crystal & system & theory & remark & harmonic normal-mode frequency [cm^-1] & harmonic frequency of the deuterated isotopologue (D replacing H) [cm^-1] \\
\hline
(2×1) reconstruction of clean Si(001) & band of the umbrella of GeH3 bonded to Ge (one mode per cell) at the reacting site after the step GeH4(g) → GeH3* + H* (at neighbouring atoms of two dimers in one row (bare Si and bare Ge)), simulation cell of 2.4 nm² & r2SCAN+rVV10 & the product may have lower forms & 763 & 548 \\